Simulation summary

r²SCAN+rVV10 predicts that Mn2TiTe4 (space group C2/m) has a density of 6.21 g/cm³, an energy above competing phases of 47 meV/atom, a cohesive energy of 3.76 eV/atom and a states at Fermi level of 0.35 per eV per atom.